[r²SCAN] substitutional Au on the Zr site in amorphous Zr₄₁Si₁₁N₄₈, averaged over the different sites (remark: not checked against measurements; a learned potential made the glass; some hops differ from the host atom's; only 2 sites gave a value; sites were chosen for an easy hop of the host's atom): solute–vacancy binding energy for an adjacent Zr vacancy (positive = attraction) = -0.42 eV, vacancy-hop activation energy relative to Zr self-diffusion (migration barrier difference minus binding energy) = -1.70 eV